First-principles data

LAK on r2SCAN geometries run on low-density non-crystalline InGaZnO₄ (mass density 5.53 g/cm³), In atom (neighbours O at 2.09, 2.12, 2.13, 2.16 and 2.26 Å; H at 2.34 Å; nearest metal Ga at 3.02 Å; 2.34 Å from the defect) at an O vacancy holding one H (charge 0; as H on metal; the missing O was bonded to 2 In, 1 Ga and 1 Zn; nearest metals Ga at 1.8 Å, In at 2.0 Å, In at 2.5 Å, Zn at 2.6 Å and In at 3.2 Å) (remark: a learned potential made the glass; this form is never the stable one in HSE06) finished: s-projected atomic spin population (PAW sphere) = 0.002 electrons, p-orbital spin population in the atom's PAW sphere = 0.002 electrons, spin-up minus spin-down d occupation in the atom's PAW sphere = 0.002 electrons
r²SCAN run on In-Ga-Zn oxide (amorphous, 2:1:1 metal atomic ratio), In atom (neighbours O at 2.04, 2.10, 2.13, 2.16 and 2.23 Å; nearest metal In at 3.04 Å; 4.28 Å from the defect) at an O vacancy (charge +1; the missing O was bonded to 2 In, 1 Ga and 1 Zn; nearest metals Ga at 2.2 Å, Zn at 2.2 Å, In at 2.4 Å, In at 2.7 Å and In at 3.2 Å) (remark: a learned potential made the glass; this form is never the stable one in HSE06) finished: s-projected atomic spin population (PAW sphere) = 0.002 electrons, p-orbital spin population in the atom's PAW sphere = 0.000 electrons, spin-up minus spin-down d occupation in the atom's PAW sphere = 0.000 electrons
HSE06 on r2SCAN geometries run on amorphous ternary oxide containing indium and gallium in a mole ratio of 1 to 2, O atom (neighbours Ga at 1.79 Å (which has 4 O), In at 2.06 Å (4 O), In at 2.19 Å (6 O); 2.96 Å from the defect) at an O vacancy (charge +1; the missing O was bonded to 1 In and 2 Ga; nearest metals Ga at 2.0 Å, In at 2.0 Å, Ga at 2.5 Å, Ga at 3.0 Å and Ga at 3.4 Å) (remark: a learned potential made the glass; this form is never the stable one in HSE06) finished: s-projected atomic spin population (PAW sphere) = 0.007 electrons, p-orbital spin population in the atom's PAW sphere = 0.048 electrons
LAK on r2SCAN geometries run on In-Ga-Zn oxide (amorphous, 1:4:1 metal atomic ratio), In atom (neighbours O at 2.12, 2.13, 2.18, 2.19, 2.25 and 2.43 Å; nearest metal Ga at 3.33 Å; 4.85 Å from the defect) at an O vacancy holding one H (charge 0; as H on metal; the missing O was bonded to 3 Ga and 1 Zn; nearest metals Ga at 1.7 Å, Ga at 1.9 Å, Ga at 2.5 Å, Zn at 2.7 Å and Ga at 3.6 Å) (remark: a learned potential made the glass; it may ionize in a larger cell; this form is never the stable one in HSE06) finished: s-projected atomic spin population (PAW sphere) = 0.008 electrons, p-orbital spin population in the atom's PAW sphere = 0.003 electrons, spin-up minus spin-down d occupation in the atom's PAW sphere = 0.001 electrons
r²SCAN run on amorphous ternary oxide containing indium and gallium in a mole ratio of 1 to 5, Ga atom (neighbours O at 1.81, 1.88 and 2.00 Å; nearest metal Ga at 2.81 Å; 3.19 Å from the defect) with the most spin in its sphere at an O vacancy holding one H (charge 0; as H on metal; the missing O was bonded to 3 Ga; nearest metals Ga at 2.1 Å, Ga at 2.3 Å, Ga at 2.5 Å, Ga at 3.2 Å and In at 3.4 Å) (remark: a learned potential made the glass; this form is never the stable one in HSE06) finished: s-projected atomic spin population (PAW sphere) = 0.136 electrons, p-orbital spin population in the atom's PAW sphere = 0.113 electrons, spin-up minus spin-down d occupation in the atom's PAW sphere = 0.004 electrons
HSE06 on r2SCAN geometries run on In-Ga-Zn oxide (amorphous, 3:1:1 metal atomic ratio), In atom (neighbours O at 2.10, 2.16, 2.21, 2.33 and 2.41 Å; H at 1.93 Å; nearest metal Zn at 2.85 Å; 1.93 Å from the defect) at an O vacancy holding one H (charge 0; as H on metal; the missing O was bonded to 2 In and 1 Zn; nearest metals In at 1.9 Å, Zn at 2.0 Å, In at 2.5 Å, Ga at 3.3 Å and In at 3.5 Å) (remark: a learned potential made the glass; it may ionize in a larger cell; this form is never the stable one in HSE06) finished: s-projected atomic spin population (PAW sphere) = 0.007 electrons, p-orbital spin population in the atom's PAW sphere = 0.007 electrons, spin-up minus spin-down d occupation in the atom's PAW sphere = 0.003 electrons
HSE06 on r2SCAN geometries run on In-Ga-Zn oxide (amorphous, 3:1:2 metal atomic ratio), O atom (neighbours Ga at 1.83 Å (which has 4 O), In at 2.06 Å (6 O), In at 2.13 Å (4 O); 3.26 Å from the defect) at an O vacancy with one H 2.7 Å away (charge 0; as H on metal; the missing O was bonded to 1 In, 1 Ga and 2 Zn; the metals nearest to the vacant site are Ga at 1.7 Å, In at 2.0 Å, Zn at 2.8 Å, Zn at 3.0 Å and Zn at 3.0 Å) (remark: a learned potential made the glass; it may ionize in a larger cell; this form is never the stable one in HSE06) finished: s-projected atomic spin population (PAW sphere) = 0.005 electrons, p-orbital spin population in the atom's PAW sphere = 0.040 electrons
LAK on r2SCAN geometries run on In-Ga-Zn oxide (amorphous, 10:1:1 metal atomic ratio), H atom (neighbours Ga at 1.61 Å (which has 3 O); nearest O at 2.68 and 2.79 Å) at an O vacancy holding one H (charge 0; as H on metal; the missing O was bonded to 2 In and 1 Ga; nearest metals Ga at 2.1 Å, In at 2.4 Å, In at 2.8 Å, In at 3.2 Å and In at 3.5 Å) (remark: a learned potential made the glass; it may ionize in a larger cell; this form is never the stable one in HSE06) finished: s-projected atomic spin population (PAW sphere) = 0.007 electrons
r²SCAN run on In-Ga-Zn oxide (amorphous, 4:1:1 metal atomic ratio), O atom (neighbours Zn at 1.95 Å (which has 4 O), Zn at 1.99 Å (5 O), Zn at 2.13 Å (4 O), In at 2.14 Å (3 O); 3.32 Å from the defect) at an O vacancy with one H 4.2 Å away (charge 0; as H on metal; the missing O was bonded to 1 In and 2 Ga; the metals nearest to the vacant site are In at 1.9 Å, Zn at 2.0 Å, In at 2.4 Å, In at 2.5 Å and Ga at 3.4 Å) (remark: a learned potential made the glass; the structure isn't a minimum in HSE06; this form is never the stable one in HSE06) finished: s-projected atomic spin population (PAW sphere) = 0.004 electrons, p-orbital spin population in the atom's PAW sphere = 0.057 electrons
HSE06 on r2SCAN geometries run on In-Ga-Zn oxide (amorphous, 1:3:6 metal atomic ratio), H atom (neighbours Zn at 1.62 Å (which has 3 O), Zn at 1.92 Å (4 O); nearest O at 2.50 and 2.64 Å) at an O vacancy with one H 2.4 Å away (charge 0; as H on metal; the missing O was bonded to 1 Ga and 2 Zn; the metals nearest to the vacant site are Zn at 1.6 Å, Ga at 1.8 Å, Ga at 2.7 Å, Zn at 2.9 Å and Zn at 3.4 Å) (remark: a learned potential made the glass; this form is never the stable one in HSE06) finished: s-projected atomic spin population (PAW sphere) = 0.008 electrons
HSE06 on r2SCAN geometries run on amorphous ternary oxide containing gallium and zinc in a mole ratio of 5 to 1, Ga atom (neighbours O at 1.88, 1.92, 1.96 and 1.97 Å; H at 1.68 Å; nearest metal Zn at 2.78 Å; 1.68 Å from the defect) at an O vacancy with one H 2.3 Å away (charge 0; as H on metal; the missing O was bonded to 3 Ga; the metals nearest to the vacant site are Ga at 1.8 Å, Ga at 2.0 Å, Ga at 2.2 Å, Ga at 3.1 Å and Zn at 3.4 Å) (remark: a learned potential made the glass; this form is never the stable one in HSE06) finished: s-projected atomic spin population (PAW sphere) = -0.002 electrons, p-orbital spin population in the atom's PAW sphere = 0.004 electrons, spin-up minus spin-down d occupation in the atom's PAW sphere = 0.006 electrons
r²SCAN run on amorphous ternary oxide containing gallium and zinc in a mole ratio of 1 to 2, Zn atom (neighbours O at 1.93 and 1.97 Å; H at 1.64 Å; nearest metal Zn at 2.78 Å; 1.58 Å from the defect) at an O vacancy holding one H (charge 0; as H on metal; the missing O was bonded to 4 Zn; nearest metals Zn at 1.5 Å, Zn at 1.6 Å, Zn at 1.8 Å, Zn at 2.4 Å and Zn at 3.5 Å) (remark: a learned potential made the glass; this form is never the stable one in HSE06) finished: s-projected atomic spin population (PAW sphere) = -0.005 electrons, p-orbital spin population in the atom's PAW sphere = 0.030 electrons, spin-up minus spin-down d occupation in the atom's PAW sphere = 0.017 electrons
HSE06 on r2SCAN geometries run on In-Ga-Zn oxide (amorphous, 4:2:3 metal atomic ratio), O atom (neighbours Ga at 1.90 Å (which has 4 O), Zn at 1.95 Å (4 O), In at 2.13 Å (4 O); 2.39 Å from the defect) at an O vacancy with one H 3.1 Å away (charge 0; as H on metal; the missing O was bonded to 1 In, 1 Ga and 2 Zn; the metals nearest to the vacant site are Zn at 1.9 Å, In at 2.2 Å, In at 2.4 Å, Ga at 2.7 Å and Ga at 3.4 Å) (remark: a learned potential made the glass; it may ionize in a larger cell; this form is never the stable one in HSE06) finished: s-projected atomic spin population (PAW sphere) = 0.005 electrons, p-orbital spin population in the atom's PAW sphere = 0.043 electrons
LAK on r2SCAN geometries run on amorphous ternary oxide containing indium and zinc in a mole ratio of 1 to 2, In atom (neighbours O at 2.05, 2.11, 2.13, 2.22 and 2.24 Å; nearest metal Zn at 3.06 Å; 4.64 Å from the defect) at an O vacancy with one H 2.7 Å away (charge 0; as H on metal; the missing O was bonded to 1 In and 3 Zn; the metals nearest to the vacant site are Zn at 1.8 Å, Zn at 1.9 Å, Zn at 1.9 Å, In at 2.6 Å and In at 2.9 Å) (remark: a learned potential made the glass; it may ionize in a larger cell; this form is never the stable one in HSE06) finished: s-projected atomic spin population (PAW sphere) = 0.003 electrons, p-orbital spin population in the atom's PAW sphere = 0.000 electrons, spin-up minus spin-down d occupation in the atom's PAW sphere = 0.000 electrons